Simulation summary

Zr6PtBi2 (space group P-62m), (10-10) surface by r²SCAN -> E_vac − EF 3.91 eV
rhombohedral Gd3ScO6 (space group #148) by HSE -> computed minimum direct band gap 5.94 eV
Sr2PtZnGa2 (space group Cm), no spin by r²SCAN -> density 6.73 g/cm³, E_coh 3.36 eV per atom, density of states at the Fermi level 0.597 per eV per atom
Zr8N5 (space group P-4m2) by r²SCAN -> enthalpy of formation -1.52 eV per atom
cubic CsScO2 (space group #227) by r²SCAN -> enthalpy of formation -2.85 eV per atom
monoclinic Y5Ru2O12 (space group #12) by Meep, on r2SCAN with the gap of HSE06 -> 365 nm extinction ratio as a wire-grid polarizer 2.6 dB, wire grid polarizer transmission (365 nm) 90 %
monoclinic NOCl (space group #14) by HSE -> computed band gap Eg 2.78 eV
MgPt3Ga3 (space group R3m) by phonons alone in r2SCAN, at 300 K -> mean free path of conduction electrons at 300 K with the r2SCAN meta-GGA 13.6 nm
trigonal SrMnTeO6 (space group #149) by HSE06, on the structure from r2SCAN, of the electrons alone, at long wavelengths -> birefringence δ 0.338, refractive index (RI) 1.955
B2 CaCd by r2SCAN+rVV10 -> net spin moment 0.00 μB per atom
orthorhombic BaSiN2 (space group #64), temperature: 300, mass of: Ba, mass: 28.0 by Boltzmann equation in r2SCAN, with Ba's mass set to 28 -> relative coherence contribution to the lattice thermal conductivity at 300 K (BTE, r2SCAN, one element's mass changed) 3.96 %, four-phonon scattering fraction for heat-carrying modes at 300 K from the Boltzmann transport equation with r2SCAN and an altered atomic mass for one element 6.3 %, mean free path above which phonons carry half of the heat at 300 K (Boltzmann transport equation, r²SCAN, altered mass for one element) 25.4 nm, r2SCAN phonon thermal conductivity in the a direction at 300 K from Boltzmann transport theory with one element's mass artificially altered 13.28 W m-1 K-1, κL along b at 300 K (r2SCAN, phonon BTE, modified mass for one element) 5.74 W m-1 K-1, κph ∥ c (300 K, phonon BTE, DFT-r2SCAN, modified mass for one element) 11.53 W m-1 K-1
orthorhombic Sc4As3S (space group #65) by r²SCAN -> density 4.57 g/cm³, decomposition energy ΔEd (compound minus competing phases) 3 meV per atom, E_coh 5.21 eV per atom, density of states at the Fermi level 0.23 per eV per atom
monoclinic CaGa4O7 (space group #15) by Boltzmann equation in r2SCAN -> fractional contribution of intermode tunnelling to κph at T = 300 K from the phonon Boltzmann equation in r2SCAN 6.73 %, r2SCAN Boltzmann-transport lattice thermal conductivity anisotropy (highest/lowest direction) at 300 K 1.58, lowest directional κL at 300 K (r2SCAN) 6.06 W m-1 K-1, ⟨Γ/ω⟩ (phonon BTE, r2SCAN, 300 K) 1.32 %, mean κ_lat at T = 300 K obtained by solving the phonon Boltzmann equation with r2SCAN force constants 7.23 W m-1 K-1
tetragonal Ti4CuGa5 (space group #83) by r²SCAN -> volume 15.1 Å3/atom
tetragonal spinel Cu2GeO4 by an independent-particle absorption spectrum (r2SCAN+U) -> theoretical maximum solar cell efficiency for a film 100 nm thick 10.9 %
hexagonal InGaSe3 (space group #169) by at 0 K, r2SCAN -> maximum clamped Pockels coefficient r^S 2.08 pm/V, highest ratio of constant-strain n³r to relative permittivity along the field 2.23 pm/V, clamped Pockels figure of merit n³r maximised over direction 36.3 pm/V